## La3CuO6 (P2/m)
perturbation theory (r2SCAN+U) results
ion-clamped dielectric constant passed to AMSET: 5.4

## TlNbSe3 (P2_12_12_1), temperature: 600, bands: hse06, carriers: electrons, doping: 19
perturbation theory (r2SCAN) results
ion-clamped dielectric constant passed to AMSET: 14.6

## Te7S2 (C2), temperature: 300, bands: hse06, carriers: electrons, doping: 19
perturbation theory (r2SCAN) results
ion-clamped dielectric constant passed to AMSET: 18.5

## KBaSb (F-43m), temperature: 900, bands: hse06, carriers: holes, doping: 19
perturbation theory (r2SCAN) results
ion-clamped dielectric constant passed to AMSET: 5.5

## Cu3HgZn2GaSiTe8 (P2)
perturbation theory (r2SCAN) results
ion-clamped dielectric constant passed to AMSET: 11.2

## Co3RhSn3Ge3Te6 (R-3)
perturbation theory (r2SCAN) results
ion-clamped dielectric constant passed to AMSET: 22.2

## Cu3PSe3S (Cm)
perturbation theory (r2SCAN) results
ion-clamped dielectric constant passed to AMSET: 12.6

## In2Al2SnTe4 (C2), temperature: 600, bands: hse06, carriers: electrons, doping: 19
perturbation theory (r2SCAN) results
ion-clamped dielectric constant passed to AMSET: 9.2

## CdSbP (P4_122), temperature: 600, bands: hse06, carriers: electrons, doping: 19
perturbation theory (r2SCAN) results
ion-clamped dielectric constant passed to AMSET: 13.4

## Ca3Cu2Zn2P4 (P-3m1), temperature: 300, bands: hse06, carriers: electrons, doping: 19
perturbation theory (r2SCAN) results
ion-clamped dielectric constant passed to AMSET: 10.6

## ZrSn2Se4 (C2/m)
perturbation theory (r2SCAN) results
ion-clamped dielectric constant passed to AMSET: 8.2

## ZnInSbTe (Pca2_1), temperature: 600, bands: hse06, carriers: holes, doping: 19
perturbation theory (r2SCAN) results
ion-clamped dielectric constant passed to AMSET: 10.4